Calculated properties

## rhombohedral LaAlO3 [R-3c], vacancy of O, in its lowest form at each charge
DD-r2SCAN results
remark: rough, as the host's stress is far from linear; not checked against measurements
relaxation volume (charge state +2, electron reservoir at the VBM): 0.1 Å3
relaxation volume in charge state +2 with the Fermi level at the conduction band minimum: -2.5 Å3
strain derivative of the defect formation energy, dE_f/dε, for biaxial tension in the (001) plane, q = +2, EF at the VBM: 15 meV/%
rate of change of the formation energy with uniaxial-stress tensile strain along [100], q = +2, Fermi energy at the valence band edge, lowest value over orientations: -7 meV/%
strain coefficient of the formation energy (tension positive) for uniaxial loading along [100] with free lateral relaxation, most positive over orientations, charge +2, Fermi level at EV: 9 meV/%

## c-boron nitride, Fe_B defect, ground-state configuration in each charge state
DD-r2SCAN results
remark: not checked against measurements
relaxation volume ΔV_rel of the 0 charge state: 10.3 Å3
biaxial strain coefficient of the formation energy, (001) plane, tensile strain positive, charge state q = 0: -413 meV/%
formation energy change per unit tensile strain under [110] uniaxial stress, defect charge 0: -208 meV/%

## 4H-silicon carbide [P6_3mc], Mn_Si defect, ground-state configuration in each charge state
DD-r2SCAN results
remark: not checked against measurements
relaxation volume ΔV_rel of the 0 charge state: 3.3 Å3
biaxial strain coefficient of the formation energy, (001) plane, tensile strain positive, charge state q = 0: -22 meV/%
formation energy change per unit tensile strain under [100] uniaxial stress, defect charge 0: -9 meV/%

## B2 RuAl [Pm-3m], Pt on Ru's site
r2SCAN results
remark: not checked against measurements
relaxation volume ΔV_rel: 1.0 Å3
dE_f/dε for biaxial strain in the (001) plane, tension positive: -14 meV/%
strain coefficient of the formation energy for uniaxial stress along [100], tension positive: -5 meV/%

## InGaZnO4 [P2/m], interstitial As, with its cations ordered, in the lowest form on its migration path
PBEsol results
remark: a rival form or path lies close; not checked against measurements
relaxation volume (charge state +3, electron reservoir at the VBM): 30.8 Å3
relaxation volume in charge state +3 with the Fermi level at the conduction band minimum: 40.8 Å3

## dimolybdenum nitride (Mo2N) [I4_1/amd], Mo vacancy migration, host-atom diffusion
r2SCAN results
ground-state relaxation volume: -2.0 Å3
saddle-point relaxation volume: 1.1 Å3

## niobium (Nb) [Im-3m], B_i defect
r2SCAN results
relaxation volume in a 216-site supercell: 10.3 Å3
d_min(defect–Nb): 2.13 Å
Bader charge of the B defect atom: -1.61 e

## diamond cubic silicon [Fd-3m], As_i defect, in the lowest-energy configuration along its migration path
HSE06 results
remark: the same calculation in r2SCAN missed its lab check
relaxation volume (charge state -1, electron reservoir at the VBM): 18.0 Å3
relaxation volume in charge state -1 with the Fermi level at the conduction band minimum: 20.9 Å3